When tetragonal MnPt5Ni6 (P4/mmm) is calculated with MACE-MPA-0 (machine-learned potential), the cell volume per atom is 13.2 Å³ per atom.